First-principles data

At the r²SCAN level, Ca₂Cu₃Zn₄ in Fmmm, #69 shows a resistivity–mean free path product along the worst axis of 13.5 ×10⁻¹⁶ Ω m².
According to r2SCAN+U, Ag₂NiScF₇ in Imm2, #44 has a conduction-band effective mass of 0.61 mₑ.